DFT results

V_O near the a-HfO2/a-In2O3 interface (distance to interface 2 = 6.5 Å, in a-In2O3, In coordination number 4) was studied in HSE06 (remark: one site in one model; shallow levels aren't counted; a lower structure may be missing), where its stable charge across the gap of amorphous In2O3 equals 2 e.